Simulation summary

the aqueous equilibrium [Au(SO4)(H2O)]⁻ + SO4²⁻ ⇌ [Au(SO4)2]³⁻ + H2O (ligand, in any protonation state: sulfate) was studied in ωB97M-V/SMD//B3LYP-D4 with 12 explicit outer waters (remark: this method missed its lab check; the method's mean absolute error on like measurements is 2.5 log units), where its log₁₀ K_bind (25 °C) equals -3.5 and its ΔG°_rxn(25 °C) equals 20.1 kJ mol⁻¹. the aqueous equilibrium [Mo(H2O)6]³⁺ + H3SiO4⁻ ⇌ [Mo(H3SiO4)(H2O)5]²⁺ + H2O (ligand, in any protonation state: silicate) was studied in PBE0-D3(BJ)/SMD//B3LYP-D4 with no outer waters (remark: the same calculation in ωB97M-V/SMD missed its lab check; the method's mean absolute error on like measurements is 10.0 log units), where its log₁₀ K_bind (25 °C) equals 19.8. Within r2SCAN-D4/SMD//B3LYP-D4 with no outer waters, the aqueous equilibrium [Y(SO4)(H2O)7]⁺ + SO4²⁻ ⇌ [Y(SO4)2(H2O)7]⁻ (ligand, in any protonation state: sulfate) (remark: the same calculation in ωB97M-V/SMD missed its lab check; the method's mean absolute error on like measurements is 10.1 log units) is found to have a log₁₀ K_bind (25 °C) of 6.9. Within DLPNO-CCSD(T)/CBS//B3LYP-D4 plus ωB97M-V/SMD solvation with no outer waters, the aqueous equilibrium [Ir(H2O)6]³⁺ + C2H3N3 ⇌ [Ir(C2H3N3)(H2O)5]³⁺ + H2O (ligand, in any protonation state: 1,2,4-triazole) (remark: the same calculation in ωB97M-V/SMD missed its lab check; the method's mean absolute error on like measurements is 9.5 log units) is found to have a log₁₀ K_bind (25 °C) of 12.3. Within ωB97M-V/SMD//B3LYP-D4 with 12 explicit outer waters, the reaction of [Cu(H2O)6]²⁺ with C9H6NO⁻ in water to give [Cu(C9H6NO)(H2O)3]⁺ and 3 H2O (ligand, in any protonation state: 8-hydroxyquinolinate) (remark: this method missed its lab check; the method's mean absolute error on like measurements is 2.5 log units) is found to have a log₁₀ K_bind (25 °C) of 14.3 and a ΔG°_rxn(25 °C) of -81.4 kJ mol⁻¹. Within ωB97M-V/C-PCM//B3LYP-D4 with no outer waters, the complexation equilibrium [Cu(H2O)6]²⁺(aq) + C6H6NO6³⁻(aq) ⇌ [Cu(C6H6NO6)(H2O)2]⁻(aq) + 4 H2O (ligand, in any protonation state: nitrilotriacetate) (remark: the same calculation in ωB97M-V/SMD missed its lab check) is found to have a log₁₀ K_bind (25 °C) of 44.5.